Calculated properties

According to r²SCAN, NiPdGe2 [Pmc2_1, #26] has an unscreened Drude plasma frequency ħω_p of 4.86 eV, a minimum unscreened plasma energy over polarizations of 4.09 eV, a lowest plasmon energy of 18.20 eV, a total solar absorptance of an opaque surface of 42 %, a visible light transmission (VLT) through a 10 nm film of 20 % and a hyperbolic window width of 0.00 eV.

According to r2SCAN+rVV10, InSn2Bi [Fm-3m, #225] has an unscreened Drude plasma frequency ħω_p of 10.28 eV, a lowest plasmon energy of 12.79 eV, a plasmonic quality factor −ε1/ε2 at 633 nm of 0.96, a total solar absorptance of an opaque surface of 14 %, a visible light transmission (VLT) through a 10 nm film of 11 % and an avg. Im ε_inter for λ from 800 to 2500 nm of 34.

At the r²SCAN level, Zr4InGaC2 [P-6m2] shows an unscreened Drude plasma frequency ħω_p of 3.83 eV, a minimum unscreened plasma energy over polarizations of 1.54 eV, a lowest plasmon energy of 14.72 eV, a total solar absorptance of an opaque surface of 49 %, a visible light transmission (VLT) through a 10 nm film of 26 % and a hyperbolic window width of 0.00 eV.

At the r²SCAN level, La4Zn3Al [R-3m, #166] shows an unscreened Drude plasma frequency ħω_p of 3.55 eV, a minimum unscreened plasma energy over polarizations of 3.41 eV, a lowest plasmon energy of 11.86 eV, a plasmonic quality factor −ε1/ε2 at 633 nm of 0.17, a total solar absorptance of an opaque surface of 38 % and a visible light transmission (VLT) through a 10 nm film of 19 %.

According to r²SCAN, Sr3Ag2Si4 [C2/m, #12] has an unscreened Drude plasma frequency ħω_p of 3.07 eV, a minimum unscreened plasma energy over polarizations of 1.65 eV, a lowest plasmon energy of 12.55 eV, a total solar absorptance of an opaque surface of 58 %, a visible light transmission (VLT) through a 10 nm film of 40 % and a hyperbolic window width of 0.23 eV.

According to r2SCAN+rVV10, ScTe3 [P21/m] has an unscreened Drude plasma frequency ħω_p of 3.20 eV, a minimum unscreened plasma energy over polarizations of 0.50 eV, a lowest plasmon energy of 17.13 eV, a total solar absorptance of an opaque surface of 56 %, a visible light transmission (VLT) through a 10 nm film of 44 % and a hyperbolic window width of 0.73 eV.

According to r²SCAN, Pd4AgZn15 [P4/mmm, #123] has an unscreened Drude plasma frequency ħω_p of 7.86 eV, a minimum unscreened plasma energy over polarizations of 7.22 eV, a lowest plasmon energy of 13.20 eV, a plasmonic quality factor −ε1/ε2 at 633 nm of 0.97, a total solar absorptance of an opaque surface of 21 % and a visible light transmission (VLT) through a 10 nm film of 30 %.

According to r²SCAN, V3Mo3Al2 [R32] has an unscreened Drude plasma frequency ħω_p of 2.41 eV, a lowest plasmon energy of 21.07 eV, a total solar absorptance of an opaque surface of 38 %, a visible light transmission (VLT) through a 10 nm film of 14 %, a hyperbolic window width of 0.00 eV and an avg. Im ε_inter for λ from 800 to 2500 nm of 55.